compound & space group & system & theory & remark & result \\
\hline
cubic BN & - & Co-for-B substitution, 12.5% Co-doped & DD-RSH-CAM & - & calculated energy gap between occupied and unoccupied states 0.000 eV; total spin moment m$_s$ of the cell 2 Bohr magnetons; maximum local spin moment 2.259 Bohr magnetons \\
stannite Cu$_2$HgSiTe$_4$ & I$\bar{4}$2m & Sn-for-Hg substitution, 1 out of 4 & BEEF-vdW & - & calculated energy gap between occupied and unoccupied states 0.000 eV \\
CsRb$_2$IrO$_4$ & I$\bar{4}$m2 & - & HISS & - & calculated energy gap between occupied and unoccupied states 2.358 eV; maximum local spin moment 0.852 Bohr magnetons \\
As4Se3 & R-3m & P substituting for As (3-fold site), 1 in 28 & r2SCAN+D3(BJ) & - & calculated energy gap between occupied and unoccupied states 0.000 eV \\
Hg$_2$Zn$_2$Se$_3$Te & P$\bar{4}$m2 & Al-for-Zn substitution, 1 out of 8 & PBEsol & - & calculated energy gap between occupied and unoccupied states 0.000 eV \\
BiTeO$_4$ & C2 & Sn-for-Bi substitution (site 3 of 3), 1 out of 4 & HSE06 & - & calculated energy gap between occupied and unoccupied states 1.392 eV; total spin moment m$_s$ of the cell 1 Bohr magnetons; maximum local spin moment 0.177 Bohr magnetons \\
berndtite (SnS$_2$) & P$\bar{3}$m1 & Au-for-Sn substitution, 1 out of 9 & HSE06 & - & calculated energy gap between occupied and unoccupied states 0.000 eV \\
LiCa2TcH6 & Fm-3m & Mo substituting for Tc, 1 in 4 & HSE06 & - & calculated energy gap between occupied and unoccupied states 1.367 eV; total spin moment m$_s$ of the cell 1 Bohr magnetons; maximum local spin moment 0.757 Bohr magnetons \\
RuAgBi$_2$O$_6$ & R3 & neutral missing O atom (site 1 of 2), simulation box of 30 atoms & TPSSh & doubtful: the moment doesn't fit the electron count, so bands are partly filled on this k-mesh & calculated energy gap between occupied and unoccupied states 0.000 eV; total spin moment m$_s$ of the cell 4 Bohr magnetons; maximum local spin moment 1.071 Bohr magnetons \\
Zr$_2$TiPd$_2$Ni$_2$As$_4$ & P1 & - & HSE06 & - & calculated energy gap between occupied and unoccupied states 0.000 eV \\
Ca$_2$SnSe$_4$ & Cmmm & - & HSE06 & - & calculated energy gap between occupied and unoccupied states 1.216 eV \\
skutterudite IrP$_3$ & - & As-for-P substitution, 1 out of 24 & PBEsol & - & calculated energy gap between occupied and unoccupied states 0.063 eV \\
MgGeP$_2$O$_8$ & C2/m & neutral interstitial H, simulation box of 48 atoms & HISS & - & calculated energy gap between occupied and unoccupied states 0.000 eV \\
Hf$_2$Ti$_2$S$_5$Se$_3$ & Pm & Bi-for-Se substitution (site 1 of 3), 1 out of 6 & r2SCAN+D3(BJ) & - & calculated energy gap between occupied and unoccupied states 0.000 eV \\
MgCdHg$_2$Se$_4$ & I$\bar{4}$2m & Ag-for-Cd substitution, 1 out of 4 & LDA & - & calculated energy gap between occupied and unoccupied states 0.000 eV \\
B$_{3}$Ca$_{4}$O$_{10}$Sm & Cm & - & HSE06 & - & calculated energy gap between occupied and unoccupied states 4.552 eV; maximum local spin moment 4.906 Bohr magnetons \\
ferroelectric LiNbO3 & R3c & Pt substituting for Li, 1 in 14 & sX-LDA & - & calculated energy gap between occupied and unoccupied states 1.340 eV; total spin moment m$_s$ of the cell 1 Bohr magnetons; maximum local spin moment 0.834 Bohr magnetons \\
Tl2InTiCl6 & R-3 & I substituting for Cl, 1 in 18 & HSE06 & - & calculated energy gap between occupied and unoccupied states 2.546 eV; total spin moment m$_s$ of the cell 3 Bohr magnetons; maximum local spin moment 0.873 Bohr magnetons \\
Zn$_2$Sn$_2$PSb$_3$ & C2 & In-for-Zn substitution, 1 out of 8 & optB86b-vdW & - & calculated energy gap between occupied and unoccupied states 0.000 eV \\
M'-YTaO$_4$ & P2/c & Mo-for-Ta substitution, 1 out of 4 & HSE06 & - & calculated energy gap between occupied and unoccupied states 2.074 eV; total spin moment m$_s$ of the cell 1 Bohr magnetons; maximum local spin moment 0.819 Bohr magnetons \\
B-Nb2O5 & C2/c & Y substituting for Nb, 25% Y & DSH & - & calculated energy gap between occupied and unoccupied states 3.184 eV; total spin moment m$_s$ of the cell 2 Bohr magnetons; maximum local spin moment 0.891 Bohr magnetons \\
β-ZnP2 & P21/c & Pd substituting for P (site 4 of 4), 6.25% Pd & HSE06 & doubtful: a missing or small moment may come from starting with too little spin, or none & calculated energy gap between occupied and unoccupied states 0.000 eV; total spin moment m$_s$ of the cell 0.000 Bohr magnetons; maximum local spin moment 0.000 Bohr magnetons \\
ZnGa$_2$SnN$_4$ & Pmm2 & neutral missing Ga atom, simulation box of 32 atoms & PBEsol & doubtful: the moment doesn't fit the electron count, so bands are partly filled on this k-mesh & calculated energy gap between occupied and unoccupied states 0.000 eV \\
α-BeO & - & Rh-for-Be substitution, 1 out of 18 & WC & - & calculated energy gap between occupied and unoccupied states 1.087 eV \\